Simulation summary

Mg-Y-Ir-Au compound Mg3Y3Ir2Au (space group No. 189) | DFT-HSE06 (remark: doubtful: it includes the strain energy of another functional's geometry) | energy of formation: -0.72 eV per atom
Ta2NbP3 (space group R32) | DFT-HSE06 (remark: doubtful: it includes the strain energy of another functional's geometry) | energy of formation: -1.13 eV per atom